{"compound": "hexagonal Ti4GaC2S", "space_group": "P-6m2, hexagonal", "system": "v(S)[0], 32 atoms per supercell", "method": "DFT-PBEsol", "electronic density of states near the Fermi level (within about 0.4 eV) [states/eV per atom]": 0.378}
{"compound": "Ti2V2AlN3", "space_group": "P63/mmc", "system": "S substituting for N (next to 6 Ti), 5.56% S", "method": "DFT-r2SCAN", "electronic density of states near the Fermi level (within about 0.4 eV) [states/eV per atom]": 0.541}
{"compound": "Co2AlSi2", "space_group": "P-3m1", "method": "r2SCAN+rVV10", "electronic density of states near the Fermi level (within about 0.4 eV) [states/eV per atom]": 0.318}
{"compound": "rhombohedral Ni2AuSn4", "space_group": "R-3m, rhombohedral", "system": "Ni(i)[0], 28 atoms per supercell", "method": "vdW-DF3-opt2", "electronic density of states near the Fermi level (within about 0.4 eV) [states/eV per atom]": 0.387}